Simulation summary

Calculations on aluminum tantalum oxide (AlTaO₄) [P4̄m2] with GGA-PBE yield a density of 7.456 g/cm³, a mean distance to the nearest neighbour of 1.916 Å, a lattice constant a of 3.410 Å, a lattice constant c of 5.209 Å and a mean distance from the Al site to its 4 nearest neighbours of 1.918 Å. Experiment gives AlTaO4 (alumotantite, Pbcn) a density of 7.47 g/cm³. Calculations on indium molybdenum oxide (In₆MoO₁₂) [R3̄] with PBEsol+U yield a volume of 12 Å³ per atom. With r²SCAN, we obtain for Cd₂Sn₂S₃Te [Pmmm] a formation energy of -0.4 eV per atom. Calculations on cubic perovskite PbTiO₃ with GGA-PBEsol yield a calculated smallest direct gap of 1.580 eV. Calculations on Cd₂B₂O₅ [P1̄] (+1% (010) biaxial strain) with GGA-PBE yield an energy relative to the unstrained cell of 1.041 meV/atom and a mean in-plane stress, positive in tension of 1.428 GPa. Calculations on wurtzite GaN [P63mc] (+2% uniaxial strain along [1-100], other dimensions held) with HSE06@PBE yield a calculated band gap of 2.7 eV. Experiment gives unstrained GaN (wurtzite, P63mc) a band gap of 3.5 eV (300 K). With MACE-MPA-0 (machine-learned potential), we obtain for zinc tin oxide (ZnSnO₂) [P4mm] (remark: doubtful: it includes the strain energy of another functional's geometry) a formation energy of -1.2 eV per atom. With Stillinger-Weber (force field), we obtain for CdZn3Se4 [P3m1] (on the lattice of CdZn3S4) an elastic constant C44 of 48.91 GPa.